Computed values

Formula	Space group	Theory	Distance between the nearest titanium and selenium atoms [angstrom]	Distance between the nearest cerium and selenium atoms [angstrom]	Distance between the nearest rubidium and selenium atoms [angstrom]
monoclinic CeRbSe4Ti	P2_1/m	r²SCAN+rVV10	2.35	3.02	3.38